## Lu5Ir2 (space group C2/c), (001) slab, thickness t = 10.4 Å
vdW-DF2 results
work function φ: 3.7 eV

## BaPtZn3 (space group I4mm), (100) slab, thickness t = 8.8 Å
LDA results
remark: doubtful: the cells may differ in a second way, such as a distortion that only some of them made, so their differences needn't come from the stated change
work function φ: 1.8 eV